First-principles data

We ran SevenNet-l3i5+D3(BJ) (machine-learned potential) on the S_Se× defect (site 4 of 7) in Sn₂Ge₂SSe₇ (P3m1) (36-atom simulation cell, with respect to the elemental phases) and found that its defect formation enthalpy ΔHf is -0.3 eV.
When the V_Ge× defect in BaMg₄Ge₂Si (P4/mmm) (32-atom simulation cell, with respect to the elemental phases) is calculated with r2SCAN+SOC, the defect formation enthalpy ΔHf is 2.0 eV.
We ran GGA-PBEsol on the V_Nb× defect (next to 1 C and 5 N) in TiNbCN (P4mm) (32-atom simulation cell, with respect to the elemental phases) and found that its defect formation enthalpy ΔHf is 3.0 eV.
When a neutral Ga-on-Sb antisite (site 1 of 4) in GaAl5Sb6 (Pmm2) (48-atom cell, from the pure elements) is calculated with HSE06 (remark: doubtful: it includes the strain energy of another functional's geometry), the defect formation enthalpy ΔHf is 2.7 eV.
When a neutral Te-on-Se antisite (site 2 of 5) in Cd8Se5Te3 (Pm) (32-atom cell, from the pure elements) is calculated with GGA-PBEsol, the defect formation enthalpy ΔHf is 0.4 eV.
When the Znᵢ× defect in Sc₃Co₂Zn₃ (P6̄2m) (24-atom simulation cell, with respect to the elemental phases) is calculated with r2SCAN+rVV10, the defect formation enthalpy ΔHf is -0.1 eV.
We ran GGA-PBEsol on a neutral Cd vacancy (site 1 of 3) in CdHgTe2 (Pm) (24-atom cell, from the pure elements) and found that its defect formation enthalpy ΔHf is 2.2 eV.
When the V_Se× defect in Y₈NSe₃S₃ (R3̄m) (30-atom simulation cell, with respect to the elemental phases) is calculated with GGA-PBEsol, the defect formation enthalpy ΔHf is 3.9 eV.
We ran HSE06 on the Zrᵢ× defect in Y₂ZrP₃ (I4/mmm) (30-atom simulation cell, with respect to the elemental phases) (remark: doubtful: it includes the strain energy of another functional's geometry) and found that its defect formation enthalpy ΔHf is 3.4 eV.
When the V_O× defect in La₆Al₂O (Fm3̄m) (36-atom simulation cell, with respect to the elemental phases) is calculated with r2SCAN+D3(BJ) (remark: doubtful: it includes the strain energy of another functional's geometry), the defect formation enthalpy ΔHf is 5.5 eV.
We ran AM05 on the Alᵢ× defect in LiAgAl₂S₄ (I4̄) (32-atom simulation cell, with respect to the elemental phases) (remark: doubtful: it includes the strain energy of another functional's geometry) and found that its defect formation enthalpy ΔHf is 3.5 eV.
We ran GGA-PBEsol on the V_In× defect (site 3 of 3) in In₅GaP₄Sb₂ (C222) (24-atom simulation cell, with respect to the elemental phases) (remark: doubtful: it relaxed to a cell whose proportions differ from the given one's by over 8%) and found that its defect formation enthalpy ΔHf is 3.1 eV.
We ran SevenNet-0 (machine-learned potential) on the V_Nb× defect in NbCoAs (Pnma) (24-atom simulation cell, with respect to the elemental phases) and found that its defect formation enthalpy ΔHf is 0.7 eV.
When the V_La× defect in LaBiO₂Te (I4mm) (25-atom simulation cell, with respect to the elemental phases) is calculated with r²SCAN (remark: doubtful: the cell, or its vacuum, may be too small for this result), the defect formation enthalpy ΔHf is 9.1 eV.
We ran r2SCAN+rVV10 on the Liᵢ× defect in TlMnSbI₆ (P312) (27-atom simulation cell, with respect to the elemental phases) and found that its defect formation enthalpy ΔHf is -0.8 eV.
We ran r²SCAN on the P_As× defect in InB₃P₂As₂ (Amm2) (72-atom simulation cell, with respect to the elemental phases) and found that its defect formation enthalpy ΔHf is -0.5 eV.
When the Y_Ba× defect (site 1 of 2) in Ba₂LaYSe₄ (P2/m) (32-atom simulation cell, with respect to the elemental phases) is calculated with N12 (remark: doubtful: it includes the strain energy of another functional's geometry), the defect formation enthalpy ΔHf is 1.7 eV.
We ran SG4 on the Ti_Hf× defect (site 2 of 3) in Hf₅TiC₂N₄ (P3̄m1) (36-atom simulation cell, with respect to the elemental phases) (remark: doubtful: it includes the strain energy of another functional's geometry) and found that its defect formation enthalpy ΔHf is 0.4 eV.
When the Al_As× defect (next to 2 Al and 2 In) in InAl₂As₃ (Cmc2₁) (36-atom simulation cell, with respect to the elemental phases) is calculated with r²SCAN, the defect formation enthalpy ΔHf is 3.5 eV.
When the V_Zr× defect (3-fold site) in 312 MAX phase Zr₃C₂Sn (36-atom simulation cell, with respect to the elemental phases) is calculated with LDA (remark: doubtful: it includes the strain energy of another functional's geometry), the defect formation enthalpy ΔHf is 5.5 eV.
When the As_Ni× defect (4-fold site) in Y₂IrNi₃As₄ (P4̄m2) (30-atom simulation cell, with respect to the elemental phases) is calculated with HSE06 (remark: doubtful: it includes the strain energy of another functional's geometry), the defect formation enthalpy ΔHf is 1.3 eV.
When the V_Se× defect (site 3 of 3) in PtNb₂Se₆ (C2/m) (27-atom simulation cell, with respect to the elemental phases) is calculated with rVV10, the defect formation enthalpy ΔHf is 1.7 eV.
When the V_Ag× defect (site 2 of 2) in Ag₃CuI₄ (I4̄2m) (32-atom simulation cell, with respect to the elemental phases) is calculated with GGA-PBEsol, the defect formation enthalpy ΔHf is 0.1 eV.
We ran HSE06+D3(BJ) on the V_Mo× defect (site 1 of 3) in W₂Mo₃S₆Se₄ (Cm) (30-atom simulation cell, with respect to the elemental phases) (remark: doubtful: it includes the strain energy of another functional's geometry) and found that its defect formation enthalpy ΔHf is 7.4 eV.
When the Oᵢ× defect in KAgSiF₆ (P312) (27-atom simulation cell, with respect to the elemental phases) is calculated with r²SCAN, the defect formation enthalpy ΔHf is 1.8 eV.
We ran r2SCAN+rVV10 on the Inᵢ× defect in Li₂AgInCl₆ (R3) (30-atom simulation cell, with respect to the elemental phases) and found that its defect formation enthalpy ΔHf is 1.7 eV.
We ran optPBE-vdW on the Nᵢ× defect in Sc₂InAl₃N₆ (P3̄m1) (48-atom simulation cell, with respect to the elemental phases) (remark: doubtful: it includes the strain energy of another functional's geometry) and found that its defect formation enthalpy ΔHf is 4.3 eV.
When the V_Cl× defect in Li₂TlBiCl₆ (R3̄) (30-atom simulation cell, with respect to the elemental phases) is calculated with GGA-PBEsol, the defect formation enthalpy ΔHf is 2.9 eV.
We ran MACE-MPA-0 (machine-learned potential) on the V_Rh× defect in LaNiRhSn₂ (P4/nmm) (30-atom simulation cell, with respect to the elemental phases) and found that its defect formation enthalpy ΔHf is 1.1 eV.
When the V_Zr× defect in ZrPtS₃Te (P3m1) (24-atom simulation cell, with respect to the elemental phases) is calculated with N12 (remark: doubtful: it includes the strain energy of another functional's geometry), the defect formation enthalpy ΔHf is 7.2 eV.
We ran PET-OMat-S (machine-learned potential) on a neutral Ni-on-Ti antisite (9-fold site) in HfTi2Ni2Si3 (Pm) (32-atom cell, from the pure elements) and found that its defect formation enthalpy ΔHf is 1.0 eV.
When a neutral Ir vacancy (10-fold site) in TiIrGe (P-62c) (36-atom cell, from the pure elements) is calculated with GGA-PBEsol, the defect formation enthalpy ΔHf is 2.5 eV.